Computed values

## Se-substituted SnO<sub>2</sub> (P42/mnm, O-site dopant fraction x = 2.08%, N_Se = 1.1×10²¹ cm⁻³), periodic array of neutral dopants, at the undoped r2SCAN lattice, site symmetry m, no spin-orbit coupling
HSE06 on r2SCAN geometries results
remark: not checked against measurements; another form is close in energy, and other methods may prefer it
theoretical mean energy of the lowest Se p level in the gap (above the valence band edge): 0.530 eV
theoretical bottom of the lowest Se p level in the gap (above the valence band edge): 0.52 eV
theoretical top of the lowest Se p level in the gap (above the valence band edge): 0.56 eV
filling of the lowest Se p level in the gap: 100 %
share on Se of the lowest Se p level in the gap: 30 %

## ZnO (P63mc) with Se on 6.25% of the O sites (2.6×10²¹ cm⁻³), periodic array of neutral dopants, at the undoped r2SCAN lattice, no spin-orbit coupling
HSE06 on r2SCAN geometries results
remark: not checked against measurements; the valence band edge is ill-defined
theoretical mean energy of the lowest Se p level in the gap (above the valence band edge): 0.070 eV
theoretical bottom of the lowest Se p level in the gap (above the valence band edge): -0.22 eV
theoretical top of the lowest Se p level in the gap (above the valence band edge): 0.30 eV
filling of the lowest Se p level in the gap: 100 %
share on Se of the lowest Se p level in the gap: 33 %